Calculated properties

Crystal & System & Theory & Remark & Result \\
\hline
TaCl$_4$/ε-TaN(10$\bar{1}$1) (N-terminated surface) & - & RPBE//rev-vdW-DF2 & the same calculation in rev-vdW-DF2 missed its lab check & surface binding energy of the adsorbate, E$_b$ (negative if bound) -3.26 eV; E$_{form}$ (ref. Ta(s), HCl(g), H$_2$(g)) -5.63 eV \\
GaI3 adsorbed on hydroxylated α-Al2O3(0001), with 15.3 bridging OH per nm² & coverage 0.73 per nm², intact & r2SCAN+rVV10 & not checked against measurements; counts from the monomer, though the vapour can be largely dimers & adsorption energy, negative when adsorption is favourable -1.78 eV \\
NH$_3$(ads) on Cl-precovered Rh(111) with an Cl areal density of 7.0 × 10^14 cm⁻² & A = 1.01 nm² & r2SCAN+rVV10//rev-vdW-DF2 & the same calculation in rev-vdW-DF2 missed its lab check on clean surfaces; the slab's lower magnetic state isn't used & surface binding energy of the adsorbate, E$_b$ (negative if bound) -1.25 eV; change in adsorbate binding energy from the clean surface (positive = weakened, negative = strengthened) 0.01 eV \\
MoF6 adsorbed on Ru(0001), with a full layer of H in fcc hollows & coverage 0.99 per nm², intact & vdW-DF2 & not checked against measurements & adsorption energy, negative when adsorption is favourable -0.62 eV \\
Pd(acac)2 adsorbed on α-cristobalite SiO2(101) with 4.9 single silanols per nm² & molecular adsorption, coverage 0.61 nm⁻² & ωB97M-V//r2SCAN+rVV10 & the same calculation in r2SCAN+rVV10 missed its lab check & adsorption energy, negative when adsorption is favourable -1.57 eV \\
Al(N(CH$_3$)$_2$)2(acac)/Al$_3$Sc(111) (Al/Sc-terminated) & acac: acetylacetonate & RPBE//rev-vdW-DF2 & the same calculation in rev-vdW-DF2 missed its lab check & surface binding energy of the adsorbate, E$_b$ (negative if bound) 0.55 eV; reaction energy of formation from solid aluminum and the gases CH$_4$, H$_2$O, NH$_3$ and H$_2$ 9.42 eV \\
MoOCl$_4$(ads) on a-HfO$_2$, OH site density 6.7 /nm² & molecular adsorption, coverage 0.84 nm⁻² & ωB97M-V//r2SCAN+rVV10 & not checked against measurements; one small patch, and a learned potential made the glass; at best metastable, as a reacted form is lower in r2SCAN+rVV10; a bond of the surface opens & adsorption energy, negative when adsorption is favourable -2.20 eV \\
NO on Si(100)-(2×1) with each dimer atom capped by a single Cl & molecular adsorption, coverage 0.85 nm⁻² & HSE06-D3//r2SCAN+rVV10 & not checked against measurements; the gap nearly closes, so it's sensitive to the cell and method; at best metastable, as a reacted form is lower in r2SCAN+rVV10 & adsorption energy, negative when adsorption is favourable -0.10 eV \\
HF adsorbate on 4H-SiC(000$\bar{1}$) with a complete C–H termination layer & molecular adsorption, coverage 1.02 nm⁻² & RPA@PBEsol//r2SCAN+rVV10 & not checked against measurements & adsorption energy, negative when adsorption is favourable -0.09 eV \\
Ru(EtCp)2 adsorbed on Mo(110), with half a layer of O in threefold hollows (2×1) & coverage 0.89 per nm², intact & vdW-DF2 & not checked against measurements & adsorption energy, negative when adsorption is favourable -0.80 eV \\
H2O2 adsorbed on bare anatase TiO2(101) & coverage 0.86 per nm², intact & r2SCAN+rVV10 & - & adsorption energy, negative when adsorption is favourable -1.09 eV \\
AlCl3 adsorbed on β-Si3N4(0001) with 6.0 F and 6.0 NH per nm² & coverage 0.67 per nm², intact & CCSD(T)-corrected RPA+rSE//r2SCAN+rVV10 & not checked against measurements; counts from the monomer, though the vapour can be largely dimers & adsorption energy, negative when adsorption is favourable -0.99 eV \\